Calculated properties

Calculations on tetragonal Y3ScAl4(110) (P4/mmm, #123) (12.4 Å thick) with AM05 yield a vacuum work function of 3.03 eV.
With rev-vdW-DF2, we obtain for trigonal Nb6CN2(10-10) (P-31m, #162) (4.6 Å thick) a vacuum work function of 3.78 eV.
Calculations on the (100) surface of Sr2Ag2Ga (C2/c) (20.0 Å film) with HISS yield a vacuum work function of 2.37 eV.
Calculations on tetragonal ScPtAg(001) (P4/nmm, #129) (8.7 Å thick) with TM yield a vacuum work function of 4.64 eV.
With DFT (PBEsol), we obtain for tetragonal Hf2MnB2(101) (P4/mbm, #127) (7.3 Å thick) a vacuum work function of 3.69 eV.
Calculations on tetragonal Ta5W4(110) (I4/mmm, #139) (20.5 Å thick) with r2SCAN meta-GGA yield a vacuum work function of 4.90 eV.
Calculations on the (11-20) surface of ZrNiGe (P63mc) (8.1 Å film) with MGGAC yield a vacuum work function of 4.17 eV.
Calculations on the (100) surface of ZrCoSi3 (Cmmm) (7.6 Å film) with HSE06 hybrid DFT yield a vacuum work function of 4.58 eV.
With r2SCAN meta-GGA, we obtain for the (100) surface of LaIrGeN (P4/nmm) (10.1 Å film) a vacuum work function of 3.25 eV.
With DFT-LDA, we obtain for a (10-10) film of Mg3Y3Pd2Au (about 13 Å thick (on the ordered crystal's own axes), with Sc for the outermost Y) a vacuum work function of 3.54 eV.
Calculations on monoclinic La2Ni3Si2(001) (C2/m, #12) (11.9 Å thick) with r2SCAN meta-GGA yield a vacuum work function of 3.67 eV.
With HISS, we obtain for the (001) surface of Ag2ZnF5 (Cmcm) (10.6 Å film) a vacuum work function of 7.88 eV.
Calculations on the (100) surface of BaZnAlSi2 (I-4m2) (8.9 Å film) with HSEsol yield a vacuum work function of 3.46 eV.
With DFT (PBEsol), we obtain for monoclinic V3S4(110) (C2/m, #12) (12.2 Å thick) (remark: not the ground state) a vacuum work function of 4.86 eV.
With r²SCAN+rVV10, we obtain for orthorhombic MgCu2SnSe4(010) (Pmn21, #31) (14.0 Å thick) a vacuum work function of 5.26 eV.
With HSE06 hybrid DFT, we obtain for tetragonal Mg5In2Ga(100) (I4/mmm, #139) (6.7 Å thick) a vacuum work function of 3.80 eV.
With HSE03, we obtain for a sheet of Co2AsTe2 (P63/mmc) (3 layers) (remark: doubtful) a vacuum work function of 4.99 eV.
Calculations on Z-phase TaCrN(100) (P4/nmm, #129) (7.5 Å thick) with r2SCAN meta-GGA yield a vacuum work function of 4.21 eV.
With HISS+SOC, we obtain for a film with its surfaces parallel to the (001) planes of ScZnIn2 (~7 Å slab cut parallel to the {0001} planes of the hexagonal parent structure) a vacuum work function of 3.98 eV.
Calculations on the (100) surface of Ti4Nb4Zn (I4/mmm) (14.0 Å film) with HSE06 hybrid DFT yield a vacuum work function of 3.51 eV.
Calculations on tetragonal LaPtAuSi2(100) (P4/nmm, #129) (8.6 Å thick) with DFT (PBEsol) yield a vacuum work function of 4.19 eV.
Calculations on triclinic CuClI(100) (P-1, #2) (12.0 Å thick) with HSE06 hybrid DFT yield a vacuum work function of 6.63 eV.
With HSE06 hybrid DFT, we obtain for the (110) surface of AuAg5 (P4/mmm) (8.2 Å film) a vacuum work function of 4.11 eV.
With DFT (PBEsol), we obtain for rhombohedral MgHf2C(11-20) (R3m, #160) (4.9 Å thick) a vacuum work function of 3.42 eV.